formula & symmetry & case & functional & remark & result \\
\hline
CsPb$_2$F$_5$(1 0 0) slab & I4/mmm, #139 & 11.8 Å film & r2SCAN meta-GGA & doubtful: the cell's symmetry or starting geometry may have kept it from a lower structure & surface energy γ 0.28 J/m^2 \\
LiAlSi & F$\bar{4}$3m, #216 & Si-site Ge ($\mathrm{Ge_{Si}}$), 1 in 16 & HSE06 hybrid DFT & - & theoretical largest spacing between adjacent energy levels near the Fermi level 0.435 eV; theoretical gap between the highest occupied and lowest unoccupied levels 0.435 eV \\
KRhSe$_2$ & R$\bar{3}$m, #166 & - & r2SCAN meta-GGA & - & volume 22.9 Å3/atom \\
Sr$_3$InAlSi$_2$(0 1 0) slab & Imm2, #44 & 4.8 Å film & DFT-LDA & doubtful: it includes the strain energy of another functional's geometry & surface energy γ 0.95 J/m^2 \\
Zr$_2$PtPdAl$_2$ & P$\bar{6}$m2, #187 & - & MS1 & - & DOS near E$_F$ (about ±0.4 eV) 0.597 states/eV per atom \\
Sc$_2$Rh$_6$B(1 1 1) slab & Fm$\bar{3}$m, #225 & 4.6 Å film & HSEsol & - & work function Φ 4.68 eV \\
Y$_4$Bi$_3$ & I$\bar{4}$3d, #220 & - & HSE06 hybrid DFT & - & DOS near E$_F$ (about ±0.4 eV) 0.866 states/eV per atom \\
BeHg$_4$Te$_5$ & Cm, #8 & - & r2SCAN+D4 & doubtful: it includes the strain energy of another functional's geometry & heat of formation -0.21 eV atom⁻¹ \\
Mo$_4$S$_5$SeTe$_2$ & Pm, #6 & - & r2SCAN+D3(BJ) & - & lattice parameter a 5.638 angstrom; length of lattice vector b 3.274 angstrom; c 13.05 angstrom \\
MgNbRuNi & F-43m & - & revTPSS & - & DOS near E$_F$ (about ±0.4 eV) 0.770 states/eV per atom \\
Ag$_5$Cu$_4$(1 0 0) slab & Fmm2, #42 & 7.8 Å film & DFT (PBEsol) & - & surface energy γ 1.32 J/m^2 \\
VTiTaO$_6$ & P4$_2$nm, #102 & - & r2SCANh & doubtful & theoretical largest spacing between adjacent energy levels near the Fermi level 1.715 eV \\
AlGeO$_3$(10$\bar{1}$0) slab & P$\bar{3}$1m, #162 & 12.6 Å film & WC & - & conduction band minimum below the vacuum level 3.50 eV \\
beryllium hydride(1 1 0) slab & I$\bar{4}$2d, #122 & 13.9 Å film & PBEsol+D3 & - & surface energy γ 1.20 J/m^2 \\
PbGe$_2$Br$_6$ & R$\bar{3}$m, #166 & neutral Li interstitial ($\mathrm{Li_{i}}$), 36-atom cell & DFT-LDA & doubtful & total spin moment m$_s$ of the cell 0.002 μB; max. atomic spin moment m$_s$ 0.000 μB \\
Mg7In2Ga2 & C2/m & (100) surface, 10.3 Å film & HSE06 hybrid DFT & - & work function Φ 3.68 eV \\
CrIrAl$_2$ & Fm$\bar{3}$m, #225 & neutral Al vacancy ($\mathrm{V_{Al}}$), 32-atom cell & DFT (PBEsol) & - & DOS near E$_F$ (about ±0.4 eV) 0.353 states/eV per atom; spin polarisation near the Fermi level -39.92 %; total spin moment m$_s$ of the cell 24.11 μB; max. atomic spin moment m$_s$ 2.846 μB \\
α-ZrI2 & P21/m & sheet, 2 layers & HSE06+D3 & - & average nearest-neighbor distance 2.917 angstrom; distance between the outermost atomic planes 12.04 angstrom; mean interlayer spacing ⟨d⟩ 7.667 angstrom \\
IrAs3 & Im-3 & Sb substituting for As, 1 in 24 & DFT (PBEsol) & - & ΔE$_{sub}$ 0.44 eV \\
LaSc$_2$In$_3$ & P4/mmm, #123 & Sc-site Ta ($\mathrm{Ta_{Sc}}$), 1 in 8 & DFT (PBEsol) & - & lattice parameter a 3.557 angstrom; c 11.26 angstrom; average distance from the dopant site to its 14 nearest neighbors 3.245 angstrom; relative change in mean atomic volume -1.375 % \\
La2CuAuIn6 & Amm2 & - & DFT (PBEsol) & - & mass per unit volume 8.481 g cm⁻³; average nearest-neighbor distance 2.737 angstrom; lattice parameter a 6.455 angstrom; length of lattice vector b 6.429 angstrom; c 11.58 angstrom; average distance between Cu and its 5 nearest neighbours 2.580 angstrom \\
TaAu$_4$ & C2/m, #12 & neutral H interstitial ($\mathrm{H_{i}}$), 30-atom cell, Au-rich & DFT-LDA & doubtful: it includes the strain energy of another functional's geometry & defect formation enthalpy ΔH$_f$ 0.47 eV \\
BaPdSiGe₂ & I4mm & - & v2-sregTM & - & theoretical band gap 0.00 eV \\
Ti$_2$Cu$_3$Al$_3$ & Pmmm, #47 & Al-site Sn ($\mathrm{Sn_{Al}}$) (site 2 of 3), 1 in 12 & HSE06 hybrid DFT & - & DOS near E$_F$ (about ±0.4 eV) 0.512 states/eV per atom \\
LaYAl$_2$ & P4/mmm, #123 & - & MS1 & - & DOS near E$_F$ (about ±0.2 eV) 0.380 states/eV per atom; mean Fermi speed 4.975 10⁵ m/s \\
NbPtGe & P21/m & - & HSE06 hybrid DFT & doubtful: it includes the strain energy of another functional's geometry & heat of formation -0.67 eV atom⁻¹ \\
Y$_6$Ga$_2$Se$_9$S$_3$ & P1, #1 & - & MACE-MPA-0 (machine-learned potential) & - & Hill shear modulus 23.66 GPa; aggregate Young's modulus Y (VRH) 61.43 GPa; ω$_{max}$(Γ) of the simulation cell 278.7 cm^-1; energy of mixing ΔE$_{mix}$ (reference states: Y$_3$GaS$_6$ and Y$_3$GaSe$_6$, both in space group Cmc21) -0.731 meV atom⁻¹; Hill-averaged Poisson ratio 0.298; longitudinal acoustic velocity (polycrystalline average) 4.143 km/s \\
AuRhO$_2$ & P6$_3$/mmc, #194 & - & r2SCAN+D3(BJ) & - & heat of formation -0.65 eV atom⁻¹ \\
Ag3Cu2 & P4mm & (110) surface, 4.0 Å film & r2SCAN+D3(BJ)+SOC & doubtful & DOS near E$_F$ (about ±0.2 eV) 0.236 states/eV per atom \\
TiAu2 & I4/mmm & Y substituting for Ti, 1 in 9 & r2SCAN meta-GGA & - & ΔE$_{sub}$ -0.81 eV \\
Ca4IrO6 & R-3c & Cr substituting for Ir, 1 in 4 & r2SCAN meta-GGA & - & lattice parameter a 9.305 angstrom; c 11.13 angstrom; average distance from the dopant site to its 6 nearest neighbors 1.999 angstrom; relative change in mean atomic volume -0.436 % \\
ZnSnO3 & R32 & neutral Cu interstitial, 40-atom cell, from the pure elements & HSE06 hybrid DFT & doubtful: it includes the strain energy of another functional's geometry & defect formation enthalpy ΔH$_f$ 3.46 eV \\